First-principles data

Compound, Space group, Case, Method, Remark, Result
amorphous In-Ga-Zn oxide (In:Ga:Zn = 1:1:2), -, "Zn atom (neighbours O at 2.03, 2.03, 2.05 and 2.15 Å; H at 1.76 Å; nearest metal Zn at 2.75 Å; 1.76 Å from the defect) at interstitial H (charge -1; as H on metal; nearest metals Zn at 1.8 Å, Zn at 1.8 Å, Zn at 2.5 Å, Zn at 2.7 Å and In at 3.0 Å)", r²SCAN, "not checked against measurements; a learned potential made the glass; usually not the lowest form at this charge; without the cell's charged background, about 0.2 eV higher per unit of positive charge; with the core hole its sign may differ", initial-state Zn 1s binding-energy shift (relative to its element's mean in the defect-free film) 0.07 eV; initial-state Zn 1s binding-energy shift (relative to the same atom without the defect) -0.11 eV
AuAl2, Fm-3m, Zn on Al's site, PBEsol on r2SCAN geometries, not checked against measurements, solution energy (against bulk Zn and bulk Al) 0.47 eV
osmium monosilicide (OsSi), Pm3̄m, "unsupported (100) film with a thickness of 0.73 nm, made, 5-atomic-layer slab with two Si-terminated surfaces", PBEsol + non-self-consistent spin-orbit coupling on rescaled r2SCAN geometries, a lower magnetic state may have been missed; functionals differ widely on its moments, density of states at the Fermi level 0.715 states/(eV atom)
"initially bare GaN(10-10), after adsorbing 6.1 F per nm²", -, 0.99 nm² cell, HSE06//r2SCAN+rVV10, "a rebuilt layer, which a real surface needn't reach", shift of the vacuum level from the unmodified surface (against the potential deep in the slab) 1.36 eV
the transition state of the gas-phase protolysis Si(OCH3)2(OH)2 + H2O → Si(OCH3)(OH)3 + CH3OH, -, singlet path, ωB97X-D3(BJ), -, magnitude of the imaginary frequency 830 cm-1; total Hirshfeld charge on the first reactant's atoms -0.02 e
3C-SiC crystal (F-43m) with 1.5×10²¹ sulfur atoms per cubic centimeter incorporated on 3.12% of its silicon sites, -, "without spin-orbit coupling, r2SCAN cell size and shape kept as before doping, periodically spaced neutral dopants, local point group 3m", HSE06 on r2SCAN geometries, not checked against measurements, shift on doping of the lowest level into which the valence band edge splits -0.070 eV; spectral weight of the lowest level into which the valence band edge splits 64 %; shift on doping of the second-lowest level into which the valence band edge splits 0.131 eV; spectral weight of the second-lowest level into which the valence band edge splits 27 %
"amorphous multicomponent oxide with In, Ga and Zn cations in a mole ratio of 1:4:1", -, "O atom (of a hydroxyl; neighbours Zn at 1.91 Å (which has 4 O), In at 2.18 Å (6 O); H at 0.973 Å; 0.97 Å from the defect) at interstitial H (charge +1; as a hydroxyl; nearest metals Zn at 2.4 Å, Ga at 2.6 Å, In at 2.7 Å, Ga at 2.9 Å and Ga at 3.3 Å)", r²SCAN, "not checked against measurements; a learned potential made the glass; without the cell's charged background, about 0.2 eV higher per unit of positive charge; with the core hole its sign may differ", initial-state O 1s binding-energy shift (relative to its element's mean in the defect-free film) 0.11 eV; initial-state O 1s binding-energy shift (relative to the same atom without the defect) 0.64 eV
MgZn7Se8, F-43m, "Au on Zn's site, an ordered alloy, on the 4b site with 4 Se neighbours at a mean 2.47 Å", DD-RSH-CAM, a charge may not be stable; this method missed its lab check, highest stable charge 1 e; lowest stable charge -1 e
amorphous oxide of In and Ga in the atomic ratio 3:1, -, "O atom (bonded to 2 In and 1 Ga; 2.86 Å from the defect) at an O vacancy (charge 0; the missing O was bonded to 4 In; nearest metals In at 1.7 Å, In at 2.3 Å, In at 2.6 Å, In at 2.7 Å and Ga at 2.9 Å)", HSE06 on r2SCAN geometries, such values missed their lab check; a learned potential made the glass; it may ionize in a larger cell, quadrupole coupling C_Q of ¹⁷O 6.08 MHz
"hydrogen-passivated (2×1) reconstruction of the germanium (001) surface, outside the reaction site", -, "reaction AsH2C(CH3)3(g) → AsHC(CH3)3* + H* (dissociative adsorption; AsHC(CH3)3 goes to the Ge atom and H to the Sn atom) at the two atoms of one dimer (bare Ge and bare Sn), 2.56 nm² surface cell", r2SCAN+rVV10, not checked against measurements, adsorption energy before reaction (negative if bound) -1.31 eV; reaction energy (from the separated reactants to the product) -1.65 eV
clean (110) surface of tungsten, -, "one impact of a neutral 75 eV Ar atom, perpendicular incidence, nominal impact point 0.1 Å from the topmost W, incidence axis 0.10 Å from W in the top layer and 1.48 Å from W 2.1 Å below that layer, Ts = 0 K", PBEsol on r2SCAN geometries, "not checked against measurements; a longer run might end differently; one trajectory, not a mean", "lasting energy change (of the relaxed slab and whatever left it, at rest, over the untouched slab and the free projectile) 4.76 eV"
amorphous Ga-Zn oxide (Ga:Zn = 1:5), -, "O atom (neighbours Zn at 1.82 Å (which has 3 O), Zn at 2.00 Å (4 O), Zn at 2.06 Å (4 O), Zn at 2.16 Å (4 O); 2.46 Å from the defect) at an O vacancy (charge +2; the missing O was bonded to 4 Zn; nearest metals Zn at 2.1 Å, Zn at 2.3 Å, Zn at 2.3 Å, Zn at 2.4 Å and Zn at 2.9 Å), 1 eV broadening, energy scale calibrated to ZnO's measured peak", r2SCAN with a full core hole, such values missed their lab check; a learned potential made the glass, peak energy of the O K-edge absorption (5th of 5 peaks) 545.3 eV
isolated Mn adatom on Cu(110) under 3% biaxial compressive strain, -, -, transition-state theory on RPBE with r2SCAN+rVV10's prefactor, not checked against measurements, rate per path of hopping in the easiest direction (25 °C) 7.8e+09 s⁻¹; rate per path of hopping in the easiest direction (100 °C) 2.4e+10 s⁻¹; rate per path of hopping in the easiest direction (250 °C) 8.6e+10 s⁻¹
surface dissociation step HCN* + * → CN* + H* on Ni/Si-terminated NiSi(111), -, -, harmonic transition-state theory on r2SCAN+rVV10//rev-vdW-DF2, the same calculation in rev-vdW-DF2 missed its lab check on barriers, "log10 of the backward rate constant in s⁻¹ (300 °C, per site at unit coverages) 4.1"
(001)Si/Si₄O₅N₂ structure, -, N atom (bonded to 2 Si at 1.61 Å with an angle of 157°; 3.7 Å from the defect's centre; 1.7 Å into the amorphous Si4O5N2 from the interface) at an N vacancy (charge -1; 1.6 Å into the amorphous Si4O5N2 from the interface) in a stack, HSE, one small model of the interface, intrinsic-atomic-orbital (IAO) charge of N (ground state) -1.25 e
amorphous In-Ga-Zn oxide (In:Ga:Zn = 3:2:1), -, "O atom (bonded to 1 In and 2 Ga at 1.82 to 2.11 Å), defect-free, quenched sample 4", LAK on r2SCAN geometries, such values missed their lab check; a learned potential made the glass, quadrupole coupling C_Q of ¹⁷O 3.36 MHz
glassy Ga₂O₃, -, "Ga atom (bonded to 5 O; 3.49 Å from the defect) at interstitial H (charge +1; as a hydroxyl; nearest metals Ga at 2.5 Å, Ga at 2.5 Å, Ga at 2.7 Å, Ga at 2.9 Å and Ga at 3.1 Å)", r²SCAN, "not checked against measurements; a learned potential made the glass; without the cell's charged background, about 0.2 eV higher per unit of positive charge; with the core hole its sign may differ", initial-state Ga 1s binding-energy shift (relative to its element's mean in the defect-free film) -0.15 eV; initial-state Ga 1s binding-energy shift (relative to the same atom without the defect) 0.16 eV
the reaction cyclo[CCHCHCH(O)CHCH]* + O* → cyclo[CCCHCH(O)CHCH]* + OH* on Ir(100), -, -, r2SCAN+rVV10//rev-vdW-DF2, "the same calculation in rev-vdW-DF2 missed its lab check; the barrier may be too low, as DFT didn't follow the whole path", activation barrier from the separately adsorbed reactants 1.30 eV
amorphous oxide of Ga and Zn in the atomic ratio 5:1, -, "Ga atom (neighbours O at 1.83, 1.88, 1.89 and 1.91 Å; nearest metal Ga at 3.00 Å; 2.52 Å from the defect) at an O vacancy (charge +2; the missing O was bonded to 3 Ga; nearest metals Ga at 2.2 Å, Ga at 2.5 Å, Ga at 2.6 Å, Ga at 3.1 Å and Zn at 3.1 Å)", HSE06 ΔSCF on r2SCAN geometries, "not checked against measurements; a learned potential made the glass; without the cell's charged background, about 0.2 eV higher per unit of positive charge", core-level Ga 2p binding-energy shift (relative to its element's mean in the defect-free film) 0.71 eV
"hydroxylated monoclinic HfO2(001), with 7.6 bridging OH per nm²", -, "Hf atom (in ClHf; bonded to Cl, and to 4 O of the surface) of the adsorbed product of the step O-H* + (O)2HfCl2* → (O)3HfCl* + HCl (earlier: HfCl4 binds at O-H and loses Cl as HCl, then the grafted group loses Cl as HCl to another O-H), coverage 0.95 per nm²", PBEsol ΔSCF on r2SCAN+rVV10 geometries, "its lab check passed, but had no case like this; the product may have lower forms; less sure for a transition metal in a compound", core-level Hf 4f7/2 binding-energy shift (relative to the substrate's own line) -0.29 eV
trinickel silicide (Ni₃Si), Pm3̄m, "vacancy-assisted Co migration, substitutional on the Ni site, paired with a Ni vacancy, chemical potentials limited by the elemental phases or spontaneous vacancy formation, competing compounds neglected", RPBE on r2SCAN geometries, the same calculation in r2SCAN missed its lab check; an upper bound; diffusion in real samples may be far faster, activation energy of diffusion with equilibrium vacancies (Ni-rich) 2.40 eV; activation energy of diffusion with equilibrium vacancies (Si-rich) 1.83 eV
amorphous oxide of In and Ga in the atomic ratio 1:1, -, "O atom (bonded to 2 In and 1 Ga; 2.85 Å from the defect) at interstitial H (charge -1; as a hydroxyl; nearest metals Ga at 2.3 Å, Ga at 2.5 Å, In at 2.6 Å, Ga at 2.6 Å and In at 2.9 Å)", LAK on r2SCAN geometries, "such values missed their lab check; a learned potential made the glass; metals trap two of the electrons, and in HSE06 such forms are almost never as stable as charge +1; includes a lasting rearrangement of the glass", quadrupole coupling C_Q of ¹⁷O 4.45 MHz
"amorphous multicomponent oxide with In, Ga and Zn cations in a mole ratio of 2:3:1", -, "O atom (of a hydroxyl; neighbours In at 2.22 Å (which has 6 O), In at 2.23 Å (6 O), In at 2.27 Å (6 O); H at 0.989 Å; 0.99 Å from the defect) at interstitial H (charge -1; as a hydroxyl; nearest metals In at 2.6 Å, In at 2.7 Å, In at 2.7 Å, In at 2.8 Å and In at 2.9 Å)", r2SCAN ΔSCF, "a learned potential made the glass; it may ionize in a larger cell; metals trap two of the electrons, and in HSE06 such forms are almost never as stable as charge +1; includes a lasting rearrangement of the glass; without the cell's charged background, about 0.2 eV higher per unit of positive charge", core-level O 1s binding-energy shift (relative to its element's mean in the defect-free film) 0.61 eV
gas-phase reaction CrO₂Cl₂ + (CH₃)₃CNH₂ → CrO₂((CH₃)₃CNH)Cl + HCl, -, -, ωB97M-V//ωB97X-D3(BJ), this method missed its lab check on transition metals' reaction enthalpies, reaction enthalpy at 298 K -12.8 kJ/mol; Gibbs energy of reaction at 100 °C and 1 bar -2.6 kJ/mol; Gibbs energy of reaction at 200 °C and 1 bar 0.5 kJ/mol; Gibbs energy of reaction at 300 °C and 1 bar 3.6 kJ/mol; Gibbs energy of reaction at 400 °C and 1 bar 6.7 kJ/mol